DFT results

Calculations on 1T-VS2 (space group P-3m1) (+2.4% uniaxial strain along [11-20]) with LDA yield a computed E_gap of 0.00 eV.
With HSE06, we obtain for Mg4CdS5 (space group I-4m2) a computed E_gap of 3.77 eV.
Calculations on AgCr₄NiSe₈ (space group F4̄3m) with HSE12 (remark: doubtful) yield a computed E_gap of 0.00 eV.
With PBEsol+DMFT, we obtain for WRuIr₂ (space group Cmcm) a computed E_gap of 0.00 eV.
With PBEsol, we obtain for Ga₂BN₂P (space group Imm2) (+2% uniaxial strain along [001], other dimensions held) a computed E_gap of 1.10 eV.
With HISS, we obtain for ordered SnS₁.₇₅Te₀.₂₅ (space group R3m) a computed E_gap of 1.43 eV.
With rVV10, we obtain for SnFBr (space group P2₁/m) a computed E_gap of 2.04 eV.
With vdW-DF2, we obtain for MgB₂F₈ (space group C2/m) a computed E_gap of 7.90 eV.